At the DD-PBE0 on HSE06 geometries level, Mg on Hf's site next to Ta on Hf's site in HfO2 [Pca21] (charge -2, spin 1/2, about C1 symmetry, nucleus: Hf with 7 O at 1.98 to 2.27 Å, 3.88 Å from the atom with the most spin) (remark: the electron may be partly the host's own) shows a Voronoi atomic spin population ρ of 0.005 electrons.
At the r2SCAN on HSE06 geometries level, a pair made of an Au substitutional and a Sb substitutional in Si (charge +1, spin 1/2, about Cs symmetry, nucleus: Si with 4 Si at 2.34 to 2.36 Å, 3.75 Å from the atom with the most spin) (remark: the ground state is unsure) shows a Voronoi atomic spin population ρ of 0.028 electrons.
At the DFT-HSE06 level, Be on Si's site next to Be on Si's site in 4H-SiC [P63mc] (4H polytype, charge -1, spin 1/2, on the hexagonal site of Si and the hexagonal site of Si, about C1 symmetry, nucleus: Si with 4 C at 1.84 to 1.93 Å, 1.87 Å from the atom with the most spin) shows a Voronoi atomic spin population ρ of 0.004 electrons, an integrated s spin density inside the atomic PAW sphere of -0.003 electrons, an integrated p spin density inside the atomic PAW sphere of -0.005 electrons and a d-orbital spin population in the atom's PAW sphere of 0.009 electrons.